{"compound": "Bi3SbO7", "space_group": "P-1", "method": "r²SCAN, at 0 K, by one route", "Ps [μC cm⁻²]": 0}